Calculations on a surface Ta atom (bonded to 5 O, and to Cl of the adsorbate; 1.9 Å below the adsorbate-free surface's top heavy atom) beside reacted HCl (split into Cl (on Ta) and H (on O)) on a-Ta2O5 with OH coverage of 4.7 nm⁻² (coverage 0.79 per nm²) with HSE06 ΔSCF on r²SCAN+rVV10 geometries (remark: its lab check passed, but had no case like this; one small patch, and a learned potential made the glass; the surface is metastable, as it has a lower form; its calibration, in a metal, may not carry over; other products may be lower; less sure for a transition metal in a compound) yield a Ta 4f7/2 core ionization energy (relative to the vacuum level of the surface with no adsorbate, calibrated using one experimental peak) of 31.20 eV.
Calculations on a surface Ta atom (bonded to 10 Ta, and to Si of the adsorbate; level with the adsorbate-free surface's top heavy atom) beside reacted SiF4 (split into F3Si (on Ta) and F (on Ta)) on bare Ta(110) (coverage 0.81 per nm²) with r²SCAN ΔSCF on r²SCAN+rVV10 geometries (remark: its lab check passed, but had no case like this; other products may be lower) yield a Ta 4f7/2 binding energy (referenced to the Fermi level, calibrated to one measured line) of 21.65 eV, a Ta 4f7/2 binding energy shift relative to the substrate peak of 0.08 eV, a ΔBE_initial(Ta 4f7/2) vs. substrate peak of 0.09 eV and a Ta 4f7/2 core-level shift from the substrate line (final-state part only) of -0.01 eV.
With r²SCAN ΔSCF on r²SCAN+rVV10 geometries, we obtain for a surface Ta atom (bonded to 5 N, and to Cl of the adsorbate; 0.6 Å below the adsorbate-free surface's top heavy atom; one of 4 alike) beside reacted SnCl4 (split into Cl2Sn (on Ta) and 2 × Cl (on Ta)) on clean, distorted cubic TaN(100) surface (coverage 0.65 per nm²) (remark: its lab check passed, but had no case like this; the thin slab distorts; the surface is metastable, as it has a lower form; the slab is probably too thin, so it may be 0.4 eV off; its calibration, in a metal, may not carry over; other products may be lower) a Ta 4f7/2 binding energy (referenced to the Fermi level, calibrated to one measured line) of 24.06 eV.
Calculations on a Ta atom (in C12H29N3Ta; bonded to 3 N, and to O of the surface) of reacted Ta(NtBu)(NEt2)3 (split into C12H29N3Ta (on O and Zr) and C4H10N (on Zr)) on bare, unpassivated (-111) surface of the monoclinic polymorph of ZrO2 (coverage 0.56 per nm²) with r²SCAN ΔSCF on r²SCAN+rVV10 geometries (remark: its lab check passed, but had no case like this; its calibration, in a metal, may not carry over; other products may be lower; less sure for a transition metal in a compound) yield a Ta 4f7/2 core ionization energy (relative to the vacuum level of the surface with no adsorbate, calibrated using one experimental peak) of 30.01 eV.
Calculations on a Ta atom (in C8H24N4Ta; bonded to 4 N, and to 2 O of the surface) of the adsorbed product of the step O-H* + Ta(NMe2)5 → O-Ta(NMe2)4* + HNMe2 on hexagonal La2O3(0001) hydroxylated to 10.0 OH groups/nm² (coverage 0.83 per nm²) with PBEsol ΔSCF on r²SCAN+rVV10 geometries (remark: its lab check passed, but had no case like this; one of several forms of this termination; the surface is metastable, as it has a lower form; its calibration, in a metal, may not carry over; the product may have lower forms; a little less sure, as it converged slowly; less sure for a transition metal in a compound) yield a Ta 4f7/2 core ionization energy (relative to the vacuum level of the surface with no adsorbate, calibrated using one experimental peak) of 27.85 eV.